Calculated properties

BEEF-vdW gives Hf3PdNiCuAl3 (space group P-6) a density of states within about 0.4 eV of the Fermi level of 0.586 states/eV per atom.
HSE06 predicts that the N₂OTi₆ (101̄0) surface (space group P3̄1m, no. 162) (17.8-Å-thick slab) has a density of states within about 0.2 eV of the Fermi level of 0.370 states/eV per atom.
HISS+SOC predicts that the HgPb₂S₅Sn₂ (010) surface (space group Cm, no. 8) (6.2-Å-thick slab) has a calculated band gap of 1.1 eV.
HLE16 gives Ag4TaVP2O12 (space group Cm) a hole mass (harmonic mean over directions) of 2.862 m_e.